DFT results

compound, symmetry, case, theory, result
FeCu3Al6, No. 156, -, r²SCAN, elongation of the equilibrium shape 1.08; flatness of the equilibrium shape 1; share of the equilibrium shape on its main form of face 34 %; mean surface energy of the equilibrium shape 1.49 J/m²; formation energy of a 5 nm particle -0.055 eV per atom; sphericity of the equilibrium shape 0.94
LaAlGe2O7, P21/c, -, r2SCAN+rVV10, depth of the self-trapped electron's level 2.53 eV; electron self-trapping energy 0.51 eV
PaPt3, No. 194, -, r²SCAN, energy of formation -1.1 eV per atom
Bi3InTe6, No. 160, -, HSE06+D3, computed band gap 0.2 eV
Mo2Zn9Ga3, No. 164, (01-11) face, r²SCAN, surface energy 1.2 J/m²
YGaSe3, Cmc21, -, QSGW with the vertex, band gap by QSGW with the vertex 2.81 eV; least direct gap by QSGW with the vertex 2.81 eV
Sn2Te3, No. 166, -, HSE06+D3, energy of formation -0.2 eV per atom
AgIn2SbTe2, No. 119, (0 0 1) face, r2SCAN+rVV10, surface energy 0.3 J/m²
Fe4Ir, I4/m, (100) surface, RPBE, adsorption energy of H by RPBE -0.48 eV; adsorption energy of CO by RPBE -1.392 eV; adsorption energy of H less that of CO by RPBE 0.91 eV
ScHf6N, C2/c, dilute Y solute, r²SCAN, heat of solution of Y 0.54 eV; heat of solution of Y at saturation 0.54 eV; change of volume by one atom of Y 5.6 Å³
Cu3Ga, P63/mmc, (20-21) surface, r²SCAN, surface energy 1.4 J/m²
Sc4GaS3, No. 139, (1 0 0) face, r²SCAN, surface energy 0.7 J/m²
MgFeGaO4, Imma, -, r2SCAN+U, shear modulus 79 GPa; Young's modulus 207 GPa
BiTa7O19, P-6c2, -, r²SCAN, computed band gap 3.6 eV
orthorhombic Al2Mo3O12, -, As substitutional on Mo, "r2SCAN, against HSE06's band edges", "defect's acceptor level, above the valence-band top 2.12 eV; defect's deepest level, from the nearer band edge 2.12 eV"
NiCo2S4, No. 227, -, r2SCAN+rVV10, bulk modulus 140 GPa